Simulation summary

superlattice of alternating (100) layers of anatase TiO2 and SnO2, 2 and 2 cation planes in turn, stress-free, space group Pmna | r²SCAN+rVV10 (remark: not checked against measurements) | normalised weight w_O at the valence band edge 0.96 | Ti character of the CBM 0.86 | O character of the CBM 0.13
HfZrO4 in Pc, #7, fluorine replacing oxygen complexed with silicon replacing hafnium, polar orthorhombic phase, Hf and Zr in alternate (001) planes, charge 0, spin 1/2, on the O site with 2 Hf and 1 Zr at a mean 2.11 Å, about C1 symmetry, nucleus: O with 1 Hf at 2.09 Å and 2 Zr at 2.09 to 2.17 Å, 2.53 Å from the atom with the most spin | HSE06 (remark: this charge is never the stable one) | ¹⁷O isotropic hyperfine coupling constant -33.3 MHz | A_dip(¹⁷O) (A∥ = A_iso + 2A_dip) -4.43 MHz | e²qQ/h for ¹⁷O 1.45 MHz | η_Q 0.55 | ∫(ρ↑ − ρ↓) dV over the atom's Voronoi cell 0.043 electrons | integrated s spin density inside the atomic PAW sphere 0.004 electrons
bare α-Al2O3(0001), band of the umbrella of CH3 bonded to Si (2 modes per cell) at the reacting site after the step SiMe2(NMe2)2 → SiMe2(NMe2)* + NMe2*, 1.4 nm² cell | rev-vdW-DF2 (remark: such values missed their lab check in r2SCAN+rVV10; other bonds also changed, which the equation doesn't show; the product may have lower forms) | intensity-weighted band center in the harmonic approximation 1249 cm⁻¹
RhAl in Pm-3m, S trapped at a vacancy of Al, S next to 8 Rh and 5 Al, including the vacancy's formation, S taken from S2 gas, removed Al referred to the pure element | RPBE on rescaled r²SCAN geometries (remark: not checked against measurements) | heat of solution without zero-point correction 3.36 eV | heat of solution with the ZPE correction calculated in r2SCAN 3.38 eV
monoclinic ZrO2 in P2_1/c, #14, germanium replacing zirconium complexed with an oxygen-site vacancy, charge -1, spin 1/2, on the O site with 3 Zr at a mean 2.09 Å, about C1 symmetry, nucleus: Zr with 6 O at 2.04 to 2.28 Å, 2.89 Å from the atom with the most spin | r²SCAN on HSE06 geometries (remark: the isotropic part is numerically unsure by about 3 MHz; the isotropic part lacks core polarization; in a test radical the isotropic part was over 25% off the all-electron value) | ⁹¹Zr Fermi contact term A_iso -23.4 MHz
oxidation of the Cd–S bond in the CdS cluster model Cd(OH)(H2O)2-SH by Br2 in aqueous solution, 3 further explicit waters, etchant at 1 mol/L, multistep oxidation | PBE0-D3(BJ)/SMD//B3LYP-D4 (remark: this method missed its lab check; includes the metal's uptake of water; the metal may hold too few waters) | ΔG of the reactant complex vs. separated reactants (25 °C) -2.6 kJ/mol | ΔG_INT1 vs. separate reactants (bond unbroken, no new ligand other than H2O on the metal, 25 °C) -44.6 kJ/mol | TS2 free energy relative to the sum of the isolated reactants (Br-Br breaking, transfer of 2 H, T = 25 °C) -46.4 kJ/mol | Gibbs energy of the second intermediate relative to the separated reactants, with the bond intact and no new group other than water on the metal after the oxidant has split, 25 °C -149.2 kJ/mol | relative Gibbs energy of the third transition state (Cd-Br bond formation, 25 °C, separated reactants = 0) -144.3 kJ/mol | Gibbs energy of the third intermediate relative to the separated reactants (with the bond whole and a new group other than water on the metal after the oxidant has split, 25 °C) -173.3 kJ/mol
distorted cubic TaN(100) without adsorbates, surface N atom (bonded to 5 Ta, and to Si of the adsorbate; 0.6 Å below the adsorbate-free surface's top heavy atom) beside intact adsorbed SiH2(NHtBu)2, coverage 0.65 per nm² | PBEsol ΔSCF on r²SCAN+rVV10 geometries (remark: its lab check passed, but had no case like this; the thin slab distorts; the surface is metastable, as it has a lower form; the slab is probably too thin, so it may be 0.4 eV off) | binding energy of the N 1s photoemission line (zero at the Fermi level, calibrated using one measured line) 398.29 eV | N 1s relative binding energy (substrate line set to zero) -0.35 eV
N migration toward the surface in a ferromagnetic Co(0001) slab, the most weakly bound atom of an adsorbed layer of 4.2 N atoms/nm² (2 per cell), with the others left on the surface, from its most stable site up to 2.15 Å deep to that on the surface | BEEF-vdW + harmonic transition-state theory on rescaled rev-vdW-DF2 geometries and vibrations (remark: not checked against measurements; a lower route may have been missed) | decimal logarithm of the rate constant k in reciprocal seconds at 200 °C 7.9 | decimal logarithm of the rate constant k in reciprocal seconds at 300 °C 8.8 | decimal logarithm of the rate constant k in reciprocal seconds at 400 °C 9.4
layered hexagonal GaN alloyed with Zn and Sn (8.33% and 8.33% of the cation sublattice, respectively), flat layers imposed, stress-free, one quasi-random Ga40Zn4Sn4N48 cell | r²SCAN (remark: the same calculation in HSE06 missed its lab check) | calculated VBM–CBM gap (counting any defect levels) 1.29 eV
interstitial hydrogen in amorphous indium tungsten oxide (In:W = 14:1), mean over 12 sites with 2 In around the site, Fermi level at the conduction band minimum, against ½H2 | HSE06 (remark: a learned potential made the glass; not checked against measurements; single trapped electrons weren't searched, and may be lower in hybrids) | defect formation energy ΔE_f(q = -1) with q = -1 limited to hydride geometries 1.28 eV
adsorbate-free c(4×4)β GaAs(001), reaction Bi(CH3)3(g) → Bi(CH3)2* + CH3* (dissociative adsorption) at the two atoms of one dimer (bare As and bare As), the dimer is the middle one of its block, 1.28 nm² cell | r²SCAN+rVV10 (remark: not checked against measurements) | adsorption energy prior to reaction, negative for binding -0.43 eV | product energy referenced to the separated reactants -0.89 eV
polar orthorhombic (Pca21) ZrO2 with Zn on 6.25% of the cation sites and W on 6.25% of the cation sites, stress-free, one quasi-random Zr28Zn2W2O64 cell, uniform polarization reversal through the tetragonal structure | GGA-PBEsol (remark: the same calculation in r2SCAN+rVV10 missed its lab check; real films switch at far lower fields) | theoretical intrinsic coercivity from the steepest slope of the polarization-reversal path, forward 5.0 MV/cm | homogeneous-switching coercive field from the path's steepest slope, backward 8.4 MV/cm
reactant-side complex along the gas-phase abstraction path from NbI5 + SiCl3 to NbI4 + SiCl3I, doublet | ωB97M-V//ωB97X-D3(BJ) (remark: not checked against measurements) | 298 K enthalpy referenced to the isolated reactants -20.9 kJ/mol
reaction HI* → H* + I* on Ru(0001) precovered with 1.3 cod per nm², 1.59 nm² cell, cod: 1,5-cyclooctadiene | harmonic transition-state theory on r²SCAN+rVV10//rev-vdW-DF2 (remark: the same calculation in rev-vdW-DF2 missed its lab check on clean surfaces' barriers; any barrier to entering the layer is left out; the saddle is mainly another motion than the bond's breaking) | log10 γ (reaction probability per gas-phase collision with the surface, no blocking by the layer, 300 °C) 0.0
Mg diffusion along the Σ17 (410)[001] symmetric tilt grain boundary in fcc Cu | r²SCAN (remark: this method missed its lab check; may depend on the cell's width) | Q ∥ [001] (incl. any defect formation) 1.45 eV | activation energy difference relative to bulk diffusion, along the easiest direction -0.34 eV | activation energy in the easiest direction minus the bulk value, plus the segregation energy -1.33 eV
amorphous mixed oxide of indium, gallium and zinc in the atomic proportions 3:2:1, O atom (bonded to 2 In and 2 Ga; 3.78 Å from the defect) at interstitial H (charge +1; as a hydroxyl; nearest metals Ga at 2.5 Å, In at 2.6 Å, In at 2.8 Å, In at 3.1 Å and In at 3.3 Å) | HSE06 on r²SCAN geometries (remark: such values missed their lab check; a learned potential made the glass) | ¹⁷O NMR quadrupolar coupling parameter C_Q -3.89 MHz